Computed values

Q: What does transition-state theory on PBEsol with r²SCAN+rVV10's prefactor give for an adsorbed Al monomer on Cu(110) stretched biaxially by 3% (remark: not checked against measurements; the adatom is metastable, as it's lower once it enters or rearranges the surface; the prefactor is assumed, and may be tenfold off)?
A: The rate per path of exchange with a surface atom (25 °C) is 1.8e+09 s⁻¹, the rate per path of exchange with a surface atom (100 °C) is 8.1e+09 s⁻¹, the rate per path of exchange with a surface atom (250 °C) is 4.5e+10 s⁻¹ and the rate per path of exchange with a surface atom (400 °C) is 1.2e+11 s⁻¹.

Q: What does transition-state theory on RPBE with r²SCAN+rVV10's prefactor give for Os_1 on Au(100) (remark: the same calculation in r2SCAN+rVV10 missed its lab check on barriers; the adatom is metastable, as it's lower once it enters or rearranges the surface; the prefactor is assumed, and may be tenfold off; only a scale, as the barrier is under 3 kT)?
A: The rate per path of exchange with a surface atom (25 °C) is 9.9e+11 s⁻¹, the rate per path of exchange with a surface atom (100 °C) is 1.3e+12 s⁻¹, the rate per path of exchange with a surface atom (250 °C) is 1.8e+12 s⁻¹ and the rate per path of exchange with a surface atom (400 °C) is 2.1e+12 s⁻¹.

Q: What does transition-state theory on r²SCAN+rVV10 give for a single Co adatom on Ta(110) with Ru in a quarter of its top layer (remark: not checked against measurements; the added element's arrangement is assumed; the prefactor is assumed, and may be tenfold off)?
A: The rate per path of exchange with a surface atom (25 °C) is 7e-05 s⁻¹, the rate per path of exchange with a surface atom (100 °C) is 0.16 s⁻¹, the rate per path of exchange with a surface atom (250 °C) is 1100 s⁻¹ and the rate per path of exchange with a surface atom (400 °C) is 140000 s⁻¹.

Q: What does transition-state theory on RPBE with r²SCAN+rVV10's prefactor give for a single Pt adatom on W(100) (remark: the same calculation in r2SCAN+rVV10 missed its lab check on barriers; the prefactor is assumed, and may be tenfold off)?
A: The rate per path of exchange with a surface atom (25 °C) is 5.6e-10 s⁻¹, the rate per path of exchange with a surface atom (100 °C) is 1.1e-05 s⁻¹, the rate per path of exchange with a surface atom (250 °C) is 0.93 s⁻¹ and the rate per path of exchange with a surface atom (400 °C) is 490 s⁻¹.